Calculated properties

KNaHg2Bi2 (space group P-4m2, no. 115) by DFT-r2SCAN -> enthalpy of formation -0.27 eV atom⁻¹
NiPd2Be3 (space group P4/mmm, no. 123) by DFT-r2SCAN -> total magnetic moment per atom 0.00 μ_B/atom
Sb4Te2Se (space group R-3m) by DFT (LDA) -> average volume per atom 29.1 Å³ per atom
Zn2SeS (space group P-4m2, no. 115) by DFT-r2SCAN -> total magnetic moment per atom 0.00 μ_B/atom
ThBi (space group Pm-3m, no. 221) by r2SCAN, from the optical spectrum -> intraband plasma frequency 3.28 eV
SiHI (space group P2_1/m, no. 11) by r2SCAN+D4 -> average volume per atom 27.3 Å³ per atom
SrAlSiF (space group P3m1) by DFT-r2SCAN -> enthalpy of formation -1.69 eV atom⁻¹
CaTi2N3 (space group P-3m1, no. 164) by anisotropic Eliashberg theory in r2SCAN -> Tc within anisotropic Migdal-Eliashberg theory at the r2SCAN level 12.2 K